First-principles data

## SrPdH6 (R-3m)
WC results
hole mass (harmonic mean over directions): 0.377 m_e

## BeMg2Zn2SeTe4 (Cm)
optPBE-vdW results
hole mass (harmonic mean over directions): 0.356 m_e

## BaMgF4 (Cmcm)
DFT-LDA results
remark: doubtful
hole mass (harmonic mean over directions): 7.321 m_e

## NaLaZr2O6 (R3), with the lattice vectors of NaLaTi2O6
DFT (PBEsol) results
hole mass (harmonic mean over directions): 1.607 m_e
shear modulus (Hill average): 45.73 GPa
Young's modulus (Hill average): 129.4 GPa
elastic constant C11: 368.4 GPa
elastic constant C12: 250.2 GPa